Calculated properties

crystal	symmetry	case	functional	remark	electron effective mass m* [m_e]
SnGe3Te4	Cm	-1% biaxial strain in the (001) plane	MS2	-	0.27
W3MoSe8	Pmm2	at 6 GPa	GFN1-xTB (tight binding)	doubtful	0.48